First-principles data

Formula; Space group; Theory; Result
LiOsO₄; P2/c, no. 13; DFT-r2SCAN; "field gradient Vzz (Os) -15.7 ×10²¹ V/m²; field gradient's asymmetry (Os) 0.21; quadrupole coupling size (Os) 326 MHz; highest NQR line (Os) 164 MHz"
YAu₂Al; P6₃/mmc, no. 194; DFT-r2SCAN; "field gradient Vzz (Au) 4.11 ×10²¹ V/m²; field gradient's asymmetry (Au) 0.00; quadrupole coupling size (Au) 54.4 MHz; highest NQR line (Au) 27.2 MHz"